Computed values

- amorphous InGaZnO4 with a low mass density of 5.53 g cm⁻³, Ga atom (neighbours O at 1.77, 1.77 and 1.80 Å; nearest metal In at 3.17 Å; 2.23 Å from the defect) at an O vacancy (charge +2; the missing O was bonded to 2 In, 1 Ga and 1 Zn; nearest metals Ga at 2.2 Å, In at 2.3 Å, In at 2.6 Å, Zn at 3.7 Å and Zn at 3.7 Å): HSE06 ΔSCF on r2SCAN geometries (remark: not checked against measurements; a learned potential made the glass; includes a lasting rearrangement of the glass; without the cell's charged background, about 0.2 eV higher per unit of positive charge) Ga 2p chemical shift in binding energy, referenced to the average of all Ga sites in the defect-free film 1.04 eV